Simulation summary

Compound  Space group  Functional  Result
TlY(AsO4)2  I-4m2  DFT (r2SCAN)  in-plane (ab) hole effective mass 3.2 m₀; c-axis hole effective mass 5.6 m₀
LaNb2O6  C2/m  DFT (r2SCAN)  second-order elastic constant C11 169 GPa; second-order elastic constant C12 57.9 GPa; second-order elastic constant C13 97.8 GPa; second-order elastic constant C22 396 GPa; second-order elastic constant C23 85.9 GPa; second-order elastic constant C33 230 GPa